{"formula": "CrFePd₆", "sg": "I4mm, no. 107", "case": "+0.75% [110] uniaxial strain", "xc": "SevenNet-0 (machine-learned potential)", "energy relative to the unstrained structure [meV per atom]": 0.358, "longitudinal stress in uniaxial tension (+) or compression (−) [GPa]": 1.007}
{"formula": "MnFeGe", "sg": "P6₃/mmc, no. 194", "case": "-0.5% isotropic strain within the (0001) plane", "xc": "CHGNet 0.3.0 (machine-learned potential)", "energy relative to the unstrained structure [meV per atom]": 0.547, "average of the two in-plane principal stresses (tension taken as positive) [GPa]": -1.351}
{"formula": "IrCoAl₂", "sg": "Fm3̄m, no. 225", "case": "uniaxially strained by +2% along [111], zero transverse strain", "xc": "MACE-MPA-0 (machine-learned potential)", "energy relative to the unstrained structure [meV per atom]": 5.727, "longitudinal stress in uniaxial tension (+) or compression (−) [GPa]": 6.896}
{"formula": "ordered AlP₀.₅As₀.₂₅Sb₀.₂₅", "sg": "Cm, no. 8", "case": "+3% [010] uniaxial strain", "xc": "GFN1-xTB (tight binding)", "energy relative to the unstrained structure [meV per atom]": 4.731, "longitudinal stress in uniaxial tension (+) or compression (−) [GPa]": 2.217}
{"formula": "Al₃PAs₂", "sg": "P3m1, no. 156", "case": "+0.5% isotropic strain within the (0001) plane", "xc": "DFT (PBEsol)", "energy relative to the unstrained structure [meV per atom]": 0.540, "average of the two in-plane principal stresses (tension taken as positive) [GPa]": 0.824}
{"formula": "α-TiNBr", "case": "-0.75% isotropic strain within the (001) plane", "xc": "DFT (LDA)", "energy relative to the unstrained structure [meV per atom]": 1.540, "average of the two in-plane principal stresses (tension taken as positive) [GPa]": -1.961}
{"formula": "SiGe7", "sg": "Amm2", "case": "+2% uniaxial strain along [010]", "xc": "DFT (LDA)", "energy relative to the unstrained structure [meV per atom]": 3.388, "longitudinal stress in uniaxial tension (+) or compression (−) [GPa]": 2.236}
{"formula": "Rh6B2Sn5", "sg": "P-62m", "case": "+0.8% uniaxial strain along [11-20]", "xc": "SevenNet-l3i5 (machine-learned potential)", "energy relative to the unstrained structure [meV per atom]": 0.344, "longitudinal stress in uniaxial tension (+) or compression (−) [GPa]": 0.813}